First-principles data

| Compound | Symmetry | Case | Method | Remark | Ideal shear strength τ_max (first peak of true stress vs. strain) [GPa] |
|---|---|---|---|---|---|
| ZrAl₃ intermetallic | #139 | D0₂₃ type, shear strain on (001) along [110], other five stress components kept at zero | RPBE | the same calculation in r2SCAN missed its lab check | 11.3 |
| NiSi₂ (nickel silicide) | #225 | C1 fluorite lattice, fully relaxed shear along [110] on the (001) plane | DFT-r2SCAN | this method missed its lab check; in r2SCAN an instability sets in before the peak; the crystal gives way abruptly | 21.1 |
| Ru | P63/mmc | in shear on (11-20) along [0001], other stresses relaxed | RPBE | the same calculation in r2SCAN missed its lab check; in r2SCAN an instability sets in before the peak | 19.1 |